Computed values

compound  case  functional  remark  (+5/+4) charge transition level above the VBM of amorphous In$_{2}$O$_{3}$ [eV]
V_O complex with 2 N replacing 2 neighboring O, near the a-HfO$_{2}$/a-In$_{2}$O$_{3}$ interface  0.0 Å into the amorphous HfO2 from interface 1  r²SCAN  one site in one model; one charge is only metastable; involves a charge at which two N have bonded as N2 or its anion; includes a wider rearrangement of the stack; an unsure charge correction; its depth differs with its charge; the same calculation in HSE06 missed its lab check  1.52